MoAl12 (Im-3), neutral Al interstitial, 52-atom cell, Mo-rich by r2SCAN+SOC (remark: doubtful: it includes the strain energy of another functional's geometry) => defect formation energy 2.1 eV
Cs₃OsO₄ (I4/mmm), v_O× defect, 32-atom cell, from the pure elements by PBEsol => defect formation energy 2.6 eV